Calculated properties

- tetragonal PbSnO₂ in P4mm, biaxially strained by -3% in the (001) plane: PBE+D3(BJ) relative change in the (001) interplanar spacing 3.293 %